SrSc2HfGe2 (I4mm) | PW91 (remark: doubtful: the average over energy may be far from the value at the Fermi level itself, and can even change the other way) | density of states within about 0.4 eV of the Fermi level: 0.995 states/eV per atom
TaWN2 (P-6m2), (11-20) surface, 7.3 Å film | PBE | surface energy: 2.12 J/m2
PtS2, Al substituting for Pt in a sheet, 8.33% Al | PBEsol | height between the outermost atoms: 2.574 Å | mean distance from the doped site to its 6 nearest neighbours: 2.421 Å | change in area per atom: -0.975 %
GeSi3 (Cm), neutral Si vacancy (site 1 of 9), 36-atom cell | HSEsol (remark: doubtful: the moment doesn't fit the electron count, so bands are partly filled on this k-mesh) | computed gap between filled and empty levels: 0.000 eV | net spin moment of the cell: 0.506 μB | largest spin moment on one atom: 0.121 μB